At the r²SCAN level, Ni substituting for Rh at the Σ3 (111)[1-10] symmetric tilt grain boundary in CsCl-type RhAl (most stable site, one solute atom per 0.61 nm²) shows a shortest Ni-Al distance from the solute of 2.45 Å, a shortest Ni-Rh distance from the solute of 2.92 Å and a Voronoi atomic volume of segregated Ni of 13.9 Å3.